At the DFT (LDA) level, orthorhombic C2Cl2FNS in P212121 (+2.4% biaxial strain in the (001) plane) (remark: doubtful: the differences between the cells may be largely numerical noise or rounding) shows an electron effective mass m* of 3.28 m₀.
At the rVV10 level, monoclinic C6H4N2O4 in P21/c (at 3 GPa) shows an electron effective mass m* of 2.67 m₀.
According to DFT-PBEsol, chalcopyrite CuBSe2 in I-42d (-0.5% biaxial strain in the (100) plane) has an electron effective mass m* of 0.42 m₀.
According to HLE16, RbMgCrCl6 in P312 (remark: doubtful) has an electron effective mass m* of 8.88 m₀.